AgRu3O12 (space group R3c) by r²SCAN → calculated least direct gap 0.05 eV
rhombohedral As<sub>2</sub>CaGa<sub>2</sub>O<sub>7</sub> (space group #155) by HSE → calculated least direct gap 5.46 eV, calculated band gap with spin-orbit coupling 5.30 eV